Calculated properties

Crystal, Symmetry, System, Theory, Remark, Result
wurtzite aluminium nitride, P6₃mc, "point defect C_Al, charge -1, C relaxed off the site, no free-carrier scattering, 1e20 defects/cm³, averaged over directions", PBEsol (partly with r2SCAN force constants) + T-matrix and Boltzmann transport, the same calculation in r2SCAN missed its lab check on dopants that give free carriers; the defect's scattering is probably a little low, relative decrease in lattice thermal conductivity κL at 300 K 48 %; additional thermal resistivity at 300 K 3.0 m K/kW
cubic diamond (carbon), -, "point defect Li_C, charge +1, 2 unpaired electrons, Li relaxed off the site, no free-carrier scattering, 1e20 defects/cm³", PBEsol (partly with r2SCAN force constants) + T-matrix and Boltzmann transport, "the same calculation in r2SCAN missed its lab check on dopants that give free carriers; leaves out scattering by the defect's spin or reorientation; from a small supercell, whose images affect the defect strongly; rough, as a distortion around the defect is nearly unstable", relative decrease in lattice thermal conductivity κL at 300 K 73 %; additional thermal resistivity at 300 K 1.2 m K/kW
beta-gallium sesquioxide, C2/m, "oxygen vacancies, threefold (two octahedral Ga neighbors) O site, charge +2, no free-carrier scattering, 1e20 defects/cm³, averaged over directions", PBEsol (partly with r2SCAN force constants) + T-matrix and Boltzmann transport, "the same calculation in r2SCAN missed its lab check on dopants that give free carriers; the defect's scattering is probably a little low; probably a little high, from the phonon mesh; a lower structure may have been missed; this charge state may not be the stable one", relative decrease in lattice thermal conductivity κL at 300 K 30 %; additional thermal resistivity at 300 K 25 m K/kW
wurtzite gallium mononitride, P6₃mc, "point defect As_Ga, charge +2, no free-carrier scattering, 1e20 defects/cm³, averaged over directions", r2SCAN + T-matrix and Boltzmann transport, this method missed its lab check on dopants that give free carriers; the defect's scattering is probably a little low, relative decrease in lattice thermal conductivity κL at 300 K 26 %; additional thermal resistivity at 300 K 1.5 m K/kW
3C-carborundum, F4̄3m, "point defect Ni_Si, charge +2, no free-carrier scattering, 1e20 defects/cm³", PBEsol (partly with r2SCAN force constants) + T-matrix and Boltzmann transport, "the same calculation in r2SCAN missed its lab check on dopants that give free carriers; the defect's scattering is probably a little low; may not be converged in the phonon mesh; from a small supercell, whose images affect the defect strongly", relative decrease in lattice thermal conductivity κL at 300 K 53 %; additional thermal resistivity at 300 K 2.3 m K/kW
diamond cubic elemental silicon, Fd3̄m, "point defect Hᵢ, charge +1, no free-carrier scattering, 1e20 defects/cm³", r2SCAN + T-matrix and Boltzmann transport, "this method missed its lab check on dopants that give free carriers; rough, as an atom is too loosely held to be harmonic", relative decrease in lattice thermal conductivity κL at 300 K 24 %; additional thermal resistivity at 300 K 1.9 m K/kW
rutile tin(IV) oxide, P4₂/mnm, "point defect Zn_Sn, charge -2, no free-carrier scattering, 1e20 defects/cm³, averaged over directions", PBEsol (partly with r2SCAN force constants) + T-matrix and Boltzmann transport, the same calculation in r2SCAN missed its lab check on dopants that give free carriers; the defect's scattering is probably a little low; the change in the bonds probably reaches beyond the atoms calculated, relative decrease in lattice thermal conductivity κL at 300 K 16 %; additional thermal resistivity at 300 K 5.0 m K/kW
zinc-blende GeSi, -, "point defect In_Si, ordered model, charge -1, no free-carrier scattering, 1e20 defects/cm³", PBEsol (partly with r2SCAN force constants) + T-matrix and Boltzmann transport, "the same calculation in r2SCAN missed its lab check on dopants that give free carriers; the real, disordered material conducts heat much less well", relative decrease in lattice thermal conductivity κL at 300 K 59 %; additional thermal resistivity at 300 K 13 m K/kW
zinc-blende indium monophosphide, F4̄3m, "point defect Al_In, neutral, 1e20 defects/cm³", PBEsol (partly with r2SCAN force constants) + T-matrix and Boltzmann transport, the same calculation in r2SCAN missed its lab check, relative decrease in lattice thermal conductivity κL at 300 K 44 %; additional thermal resistivity at 300 K 15 m K/kW
corundum (aluminum(III) oxide), -, "point defect P_Al, charge +2, no free-carrier scattering, 1e20 defects/cm³, averaged over directions", HSE06 (partly with r2SCAN force constants) + T-matrix and Boltzmann transport, the same calculation in r2SCAN missed its lab check on dopants that give free carriers; the defect's scattering is probably a little low, relative decrease in lattice thermal conductivity κL at 300 K 11 %; additional thermal resistivity at 300 K 3.3 m K/kW
zinc-blende GaP, F-43m, "interstitial H, charge +1, no free-carrier scattering, 1e20 defects/cm³", HSE06 (partly with r2SCAN force constants) + T-matrix and Boltzmann transport, "the same calculation in r2SCAN missed its lab check on dopants that give free carriers; the defect's scattering is probably a little low; rough, as an atom is too loosely held to be harmonic", relative decrease in lattice thermal conductivity κL at 300 K 68 %; additional thermal resistivity at 300 K 19 m K/kW
rock-salt magnesium monoxide, -, "point defect Cr_Mg, charge +1, 3 unpaired electrons, no free-carrier scattering, 1e20 defects/cm³", r2SCAN + T-matrix and Boltzmann transport, this method missed its lab check on dopants that give free carriers; the defect's scattering is probably a little low; leaves out scattering by the defect's spin or reorientation, relative decrease in lattice thermal conductivity κL at 300 K 9.3 %; additional thermal resistivity at 300 K 1.9 m K/kW
c-boron monoarsenide, -, "point defect Hᵢ, charge -1, no free-carrier scattering, 1e20 defects/cm³", HSE06 (partly with r2SCAN force constants) + T-matrix and Boltzmann transport, "the same calculation in r2SCAN missed its lab check on dopants that give free carriers; from a small supercell, whose images affect the defect strongly", relative decrease in lattice thermal conductivity κL at 300 K 87 %; additional thermal resistivity at 300 K 4.3 m K/kW
beta-trisilicon tetranitride, P6₃/m, "point defect Alᵢ, charge +3, no free-carrier scattering, 1e20 defects/cm³, averaged over directions", PBEsol (partly with r2SCAN force constants) + T-matrix and Boltzmann transport, the same calculation in r2SCAN missed its lab check on dopants that give free carriers; the defect's scattering is probably a little low; this method makes the pure crystal's conductivity far too high; a defect's relative effect may be much too large, relative decrease in lattice thermal conductivity κL at 300 K 43 %
cubic gallium monoarsenide, -, "point defect Wᵢ, neutral, 1e20 defects/cm³", PBEsol (partly with r2SCAN force constants) + T-matrix and Boltzmann transport, "the same calculation in r2SCAN missed its lab check; from a small supercell, whose images affect the defect strongly; the force constants are rough", relative decrease in lattice thermal conductivity κL at 300 K 58 %; additional thermal resistivity at 300 K 39 m K/kW
baddeleyite-type hafnium(IV) oxide, -, "point defect As_Hf, charge -1, no free-carrier scattering, 1e20 defects/cm³, averaged over directions", HSE06 (partly with r2SCAN force constants) + T-matrix and Boltzmann transport, the same calculation in r2SCAN missed its lab check on dopants that give free carriers; the defect's scattering is probably a little low; the host's anharmonic force constants fit less well than usual, relative decrease in lattice thermal conductivity κL at 300 K 11 %; additional thermal resistivity at 300 K 9.0 m K/kW